Simulation summary

Crystal	Space group	System	Theory	Remark	Result
Ti3Zn2O	P4132	Ga at the Zn position (Ga_Zn), site fraction 1/8	DFT-r2SCAN	-	a 6.803 angstrom; ⟨d_NN⟩ (dopant site, 12-fold coordination) 2.768 angstrom; per-atom volume change ΔV/V_0 0.125 %
BaRh2Zn2	I4/mmm	La at the Ba position (La_Ba), site fraction 1/5	PBEsol+DMFT	-	highest long-lived on-site d-electron moment in the paramagnetic (PM) phase 0.034 μB; instantaneous d-shell moment (maximum over sites) 1.016 μB
WAs2	C2/m	Cl substituting for As (8-fold site), 1 in 24	DFT-r2SCAN	-	mean density of states in a window of roughly ±0.4 eV centred on E_F 0.381 states/eV per atom
hexagonal BaFeO3	-	-	LDA+U	-	mean density of states in a window of roughly ±0.4 eV centred on E_F 0.202 states/eV per atom; near-E_F spin polarization 95.67 %; highest spin moment of any atom 4.159 μB
Mg3BN3	P63/mmc	Fe substituting for B, 1 in 8	r2SCAN+rVV10	-	calculated energy gap between occupied and unoccupied states 0.000 eV
Ir4Rh4Zn4AlIn3	P-43m	-	PBEsol+DMFT	-	highest long-lived on-site d-electron moment in the paramagnetic (PM) phase 0.050 μB; instantaneous d-shell moment (maximum over sites) 1.114 μB; QP mass enhancement 1.069
Pd4Fe3Pt5Co4Ni4	I4mm	-	DFT-PBEsol	-	net magnetic moment μ 1.00 μB/atom
ScPoBr	Pmmn	isolated sheet, 2 ML	HSEsol	-	ionization potential 5.04 eV
VMo6(10-11) surface	R-3m	7.5-Å-thick slab	r2SCAN+rVV10	-	mean density of states in a window of roughly ±0.2 eV centred on E_F 0.814 states/eV per atom
KReCl5F	I4mm	-	DFT-r2SCAN	-	calculated energy gap 0.00 eV
Ba2BiTaO6	R-3	Ge at the Ta position (Ge_Ta), site fraction 1/4	DFT-r2SCAN	-	highest spin moment of any atom 0.056 μB
potassium cyanide (KCN)	Pmmn	-	N12-SX	-	calculated energy gap 7.03 eV
SrGa2Al6	P4/mmm	neutral Al-on-Ga antisite, 36-atom cell, from the pure elements	r2SCAN+D3(BJ)	doubtful: it includes the strain energy of another functional's geometry	formation energy E_f 0.52 eV
strontium peroxide (SrO2)	Immm	(100) face, 14.7-Å-thick slab	HLE17	-	electron affinity χ 1.90 eV
MgCd2Y4Ag	I4mm	-	SG4	doubtful: it includes the strain energy of another functional's geometry	ΔH_f -0.28 eV atom⁻¹
MgNiSi	P4/nmm	-	WC	-	elastic modulus C33 169.0 GPa; elastic modulus C44 42.51 GPa; Hill-averaged Poisson ratio 0.297; polycrystalline longitudinal elastic wave velocity v_l 6.234 km/s; speed of sound (shear waves, polycrystal) 3.352 km/s; Debye temperature from elastic constants 451.6 K
NbW2Mo	Fm-3m	(110) surface, 9.0 Å film	DFT-r2SCAN	-	surface energy 3.12 J m⁻²
W4STe7	Pm	neutral S-on-Te antisite (site 5 of 7), 24-atom cell	r2SCAN0	-	calculated width of the largest electronic gap close to E_F 1.846 eV; calculated energy gap between occupied and unoccupied states 1.846 eV
WTiO4	Pmc21	(110) surface, 3.6 Å film	r2SCAN+rVV10	doubtful: it includes the strain energy of another functional's geometry	surface energy 0.57 J m⁻²
WSSe	-	sheet	DFT (LDA)	-	electron affinity χ 3.87 eV
Li4Tl2Al2Se5S3	P1	-	DFT-r2SCAN	-	effective mass of electrons 0.40 m₀
Cu2InAlS2Se2	P1	Ti at the In position (Ti_In), site fraction 1/4	N12	-	total spin moment per cell 1 μB; highest spin moment of any atom 0.838 μB
Sn2CdTeS2	Cmcm	-	r2SCAN+SOC	-	ΔH_f -0.38 eV atom⁻¹
MnGaIn	Amm2	-	DFT-PBEsol	-	calculated energy gap 0.00 eV